crystal; space group; case; theory; remark; result
underdense amorphous InGaZnO4 of density 5.24 g/cm³; -; "O atom (neighbours Ga at 1.94 Å (which has 3 O), Zn at 1.95 Å (4 O), In at 2.04 Å (5 O); 2.61 Å from the defect) at an O vacancy holding one H (charge -1; as H on metal; the missing O was bonded to 2 Ga and 1 Zn; nearest metals Ga at 1.4 Å, Ga at 1.4 Å, Zn at 1.9 Å, Ga at 3.8 Å and In at 3.8 Å)"; HSE06 ΔSCF on r²SCAN geometries; "not checked against measurements; a learned potential made the glass; metals trap two of the electrons, and in HSE06 such forms are almost never as stable as charge +1; without the cell's charged background, about 0.2 eV higher per unit of positive charge"; core-level O 1s binding-energy shift (relative to its element's mean in the defect-free film) -0.50 eV
amorphous SiO2 with 4.1 OH per nm²; -; reaction O-H* + TiBr4 → O-TiBr3* + HBr, 1.45 nm² cell, gas at 10 Pa; transition-state theory on ωB97M-V//r²SCAN+rVV10; "r2SCAN+rVV10 missed its lab check on sticking probabilities; a higher saddle may lie on the way; a lower path may exist; one patch of a glass that a learned potential made; the adsorbed and transition states count from slightly different forms of the surface; the slab has a lower form"; "log10 of the net rate per site in s⁻¹, ignoring competing reactions (150 °C) 1.2; log10 of the net rate per site in s⁻¹, ignoring competing reactions (250 °C) 0.8; log10 of the net rate per site in s⁻¹, ignoring competing reactions (350 °C) 0.5; log10 of the net rate per site in s⁻¹, ignoring competing reactions (450 °C) 0.3"
Al/F co-substituted rutile TiO2 (1 Ti-site Al and 1 O-site F per 8 f.u.); -; (101) layer lattice-matched by strain to MoO2, lowest in energy of the arrangements tried, space group P1, parent rutile cell axes, single domain under constant strain at 0 K; PBEsol; "the same calculation in r2SCAN+rVV10 missed its lab check; functionals disagree on how polar it is; for one orientation of the dopants; the cell is polar, so this may be a frozen ferroelectric's response; undoped rutile TiO2 comes out much too soft"; "lowest principal static permittivity 38.1; middle principal static permittivity 113; highest principal static permittivity 196"
gaseous Hdmae; -; name: 2-dimethylaminoethanol; ωB97M-V//ωB97X-D3(BJ); -; change in the cation's energy on relaxing from the neutral's geometry -1.18 eV
YNi2Si2; I4/mmm; crystal structure from r2SCAN; HSE06; -; "ballistic conductance per area (across the (001) plane) 0.830 ×10¹⁵ S/m²; ballistic conductance per area (across the (100) plane) 0.664 ×10¹⁵ S/m²; ballistic conductance per area (across the (110) plane) 0.635 ×10¹⁵ S/m²; ballistic conductance per area (across the (101) plane) 0.715 ×10¹⁵ S/m²; ballistic conductance per area (across the (111) plane) 0.665 ×10¹⁵ S/m²"
dissociative ionization of gaseous RuCl by electron impact to give Ru + Cl⁺ + 2 e⁻; -; -; B2GP-PLYP-D3(BJ)//ωB97X-D3(BJ); "not checked against measurements; includes a large, rough spin-orbit shift; an atom's spin-orbit lowering may be too small"; thermochemical threshold energy at 0 K 16.56 eV
t-ZrO2; -; nickel interstitial defect; G₀W₀@r²SCAN + r²SCAN relaxation energies; "a lower state may be missing; less sure for a partly filled d or f shell; an unsure finite-size correction; a charge may not be stable; the host's gap may be too narrow; not converged with the cell's size; not checked against measurements"; transition level above valence band (+4/+3) 1.70 eV
2H-WSe2; -; defect pair of chlorine at the selenium position and a hydrogen interstitial defect, 2H polytype, at the measured lattice, charge 0, atom: Se with 3 W at 2.50 to 2.54 Å, 3.8 Å from the defect; r²SCAN ΔSCF; such values missed their lab check, which had only other elements; "core-level Se 3d binding-energy shift (relative to the perfect crystal) -0.12 eV; initial-state part of the Se 3d shift (relative to the perfect crystal) -0.11 eV; final-state (screening) part of the Se 3d shift (relative to the perfect crystal) -0.01 eV"
Hf0.5Zr0.5O2/SiO2 on Si(001); -; "O atom (bonded to 3 Hf at 2.04 to 2.15 Å; 1.3 Å into the amorphous Hf0.5Zr0.5O2 from the SiO2/Hf0.5Zr0.5O2 interface nearest the channel's lower face) in a stack"; r²SCAN ΔSCF on HSE06 geometries; "atoms' shifts narrowly missed their lab check; one small model of the interface; includes this model's interface dipole"; core-level O 1s binding-energy shift (relative to the mean line inside the amorphous SiO2 on the channel's upper face) -1.40 eV
Pca2₁ Hf0.5Zr0.5O2 with an uncompensated oxygen-vacancy concentration of 1.56% of the O sublattice; -; (111) thin film under +2% biaxial strain, one quasirandom Hf16Zr16O63 supercell; PBEsol; not checked against measurements; "mean static permittivity (at fixed strain) 26.8; static permittivity normal to the film (at fixed strain) 25.3; mean optical permittivity 5.54; static permittivity along the long axis a (at fixed strain) 22.9; static permittivity along b (at fixed strain) 29.6; static permittivity along the polar axis c (at fixed strain) 28.1"
water attack on SiH(SiH3)2-H (a cluster analogue of silicon) with Si–H bond rupture in aqueous media; -; microsolvated by 4 additional waters, in pure water, associative channel; ωB97M-V/SMD//B3LYP-D4; this method missed its lab check; "electronic energy of the reactant complex relative to the separated reactants -21.4 kJ/mol; electronic energy of the first transition state relative to the separated reactants (Si-O forms and 2 H transfers) 70.6 kJ/mol; electronic energy of the intermediate relative to the separated reactants (adduct) 64.7 kJ/mol; electronic energy of the second transition state relative to the separated reactants (Si-H breaks and 2 H transfers) 80.1 kJ/mol; electronic energy of the product complex relative to the separated reactants -53.0 kJ/mol"
Ni–Rh pair (neutral atoms, isolated); -; lowest potential curve found, separated-atom asymptote set to zero; scalar-relativistic ωB97M-V; not checked against measurements; "interaction energy (0.7 Å apart) 559.1 eV; interaction energy (0.8 Å apart) 320.3 eV; interaction energy (0.9 Å apart) 191.3 eV; interaction energy (1 Å apart) 116.6 eV; interaction energy (1.1 Å apart) 71.35 eV; interaction energy (1.2 Å apart) 43.38 eV"
electron-induced dipolar dissociation of gaseous SiFCl2I into F⁻ and SiCl2I⁺; -; -; CCSD(T)//ωB97X-D3(BJ); not checked against measurements; thermochemical threshold energy at 0 K 10.73 eV
gas-phase abstraction TiCpCl3 + SiH3 → TiCpCl2 + SiH3Cl; -; -; transition-state theory with Eckart tunneling on PW6B95-D3(BJ)//ωB97X-D3(BJ); "not checked against measurements; overstated, as the saddle lies below the reactants"; "log10 of the rate constant in cm³ molecule⁻¹ s⁻¹ (100 °C, high-pressure limit) -13.3; log10 of the rate constant in cm³ molecule⁻¹ s⁻¹ (200 °C, high-pressure limit) -13.5; log10 of the rate constant in cm³ molecule⁻¹ s⁻¹ (300 °C, high-pressure limit) -13.6; log10 of the rate constant in cm³ molecule⁻¹ s⁻¹ (400 °C, high-pressure limit) -13.6"
Hf0.5Zr0.5O2:Sc (6.25 cat%) in the monoclinic P21/c phase with compensating V_O on 1.56% of sites; -; lattice-matched to the polar phase's (111) plane under +3% biaxial strain, own minimum-energy orientation, cation disorder from a single Hf15Zr15Sc2O63 SQS; r2SCAN; not checked against measurements; "mean static permittivity (at fixed strain) 20.0; static permittivity normal to the film (at fixed strain, with its long axis at about 55° to the film's normal, its twofold axis at about 55° to the film's normal and the normal within its obtuse angle) 19.8; mean optical permittivity 4.77; lowest principal static permittivity (at fixed strain) 16.5; middle principal static permittivity (at fixed strain) 20.6; highest principal static permittivity (at fixed strain) 23.0"
Pd5HgAs; P4/mmm; crystal structure from r2SCAN; r²SCAN + spin-orbit coupling + Boltzmann transport with a constant relaxation time; "the same calculation in r2SCAN missed its lab check on Hall coefficients for a constant mean free path; a component's sign depends on the scattering that is assumed"; "ordinary weak-field Hall coefficient at 295 K (negative if electron-like) (field along a) 0.862 ×10⁻¹⁰ m³/C; ordinary weak-field Hall coefficient at 295 K (negative if electron-like) (field along c) -1.37 ×10⁻¹⁰ m³/C; ordinary weak-field Hall coefficient at 295 K (negative if electron-like) (averaged over directions) 0.119 ×10⁻¹⁰ m³/C"
wurtzite AlN with Li on 4.17% of the cation sites and Hf on 8.33% of the cation sites; -; stress-free, one quasi-random Al42Hf4Li2N48 cell, single domain; HSE06; the same calculation in r2SCAN+rVV10 missed its lab check; "piezoelectric constant d33 8.6 pm/V; piezoelectric constant d31 -3.4 pm/V; piezoelectric constant d15 -2.7 pm/V; piezoelectric constant d33,f of a clamped film (along c) 6.06 pm/V"
bare Si(100), with buckled dimers (p(2×2)); -; "gain peak (mostly the antisymmetric C-H stretch of CH3 bonded to C; the higher in wavenumber of 2 such) in the infrared difference spectrum (after less before, reacting groups only, field normal to the surface, 20 cm-1 line width) of the step Hf(NEtMe)4 → Hf(NEtMe)3* + NEtMe*, 1.2 nm² cell"; r²SCAN+rVV10; the product may have lower forms; harmonic wavenumber 3095 cm-1
bare Ru(0001); -; "C atom (bonded to 3 H and C; C-C 1.50 Å; one of 3 alike) of intact adsorbed Si(OEt)4, coverage 0.99 per nm²"; r²SCAN on r²SCAN+rVV10 geometries; the hole is probably overscreened in this small cell; "Bader charge of C (with the core hole, counting its charge) -1.12 e; adsorbate's gain of Bader electrons with the core hole (which overstates the charge transfer) 0.44"
an isolated pair of neutral C and Ar atoms; -; lowest electronic state found, relative to the separate atoms; scalar-relativistic r²SCAN; not checked against measurements; interaction energy (2.4 Å apart) -0.051 eV
CH3C(O)2CHC(CH3)O* → CH3C(O)2CHC(CH2)O* + H* on Rh(211); -; -; r²SCAN+rVV10//rev-vdW-DF2; "the same calculation in rev-vdW-DF2 missed its lab check; the slab's lower magnetic state isn't used"; activation barrier from the adsorbed reactant 0.28 eV
wurtzite AlN with Be on 16.7% of the cation sites and Hf on 16.7% of the cation sites; -; stress-free, one quasi-random Al32Be8Hf8N48 cell; r2SCAN; the same calculation in r2SCAN+rVV10 missed its lab check; "optical permittivity perpendicular to c 4.86; optical permittivity along c 5.09"
gas-phase reaction SeClI → SeCl + I; -; -; PBE0-D3(BJ); spin-orbit coupling is treated only roughly; "bond dissociation enthalpy at 298 K 161.7 kJ/mol; reaction entropy at 298 K and 1 bar 107 J/(mol K)"
the reaction Mo((CH3)3CN)2(C2H5)Cl* → Mo((CH3)3CN)2Cl* + C2H5* on Mo(110); -; -; harmonic transition-state theory on rev-vdW-DF2; "this method missed its lab check on barriers; a bond is so stretched that an adsorbate may be little more than its pieces; an earlier saddle may be higher"; "log10 of the forward rate constant in s⁻¹ (200 °C) 11.3; log10 of the forward rate constant in s⁻¹ (300 °C) 11.5; log10 of the forward rate constant in s⁻¹ (400 °C) 11.7"